First-principles data

hexagonal Gd₆NiTe₂ (gadolinium nickel telluride) (P6̄2m), 155Gd Mössbauer effect by r2SCAN+rVV10 -> average isomer shift relative to the SmPd₃ source 0.26 mm/s
orthorhombic Gd₆Co₂Al intermetallic (Immm), 155Gd Mössbauer effect by DFT-r2SCAN -> average isomer shift relative to the SmPd₃ source 0.12 mm/s
monoclinic Gd₃Y₁₃O₂₄ (gadolinium yttrium oxide) (C2), 155Gd Mössbauer effect by DFT-r2SCAN -> average isomer shift relative to the SmPd₃ source 0.48 mm/s
Gd3BiO4Cl4 (Amm2), 155Gd Mössbauer spectrum by DFT-r2SCAN -> average isomer shift relative to the SmPd₃ source 0.55 mm/s
GdAl3 (R-3m), 155Gd Mössbauer spectrum by DFT-r2SCAN -> average isomer shift relative to the SmPd₃ source 0.49 mm/s
Gd2HfO5 (Pnma), 155Gd Mössbauer spectrum by DFT-r2SCAN -> average isomer shift relative to the SmPd₃ source 0.56 mm/s
triclinic Gd₃AuO₆ (gadolinium gold oxide) (P1̄), 155Gd Mössbauer effect by DFT-r2SCAN -> average isomer shift relative to the SmPd₃ source 0.52 mm/s
GdPS4 (I41/acd), 155Gd Mössbauer spectrum by DFT-r2SCAN -> average isomer shift relative to the SmPd₃ source 0.63 mm/s